amorphous SiO2 with a surface OH density of 4.1 nm⁻², band of the rock of CH3 bonded to C (mixed with the rock of CH3 bonded to N; the highest in wavenumber of 3 such; 3 modes per cell) at the reacting site before the step O-H* + O-Hf(NEtMe)3* → (O)2Hf(NEtMe)2* + HNEtMe (earlier: Hf(NEtMe)4 binds at O-H and loses NEtMe as HNEtMe), lateral cell size 1.5 nm² / rev-vdW-DF2 (remark: such values missed their lab check in r2SCAN+rVV10; one small patch, and a learned potential made the glass) / harmonic vibrational frequency (intensity-weighted average) 1048 1/cm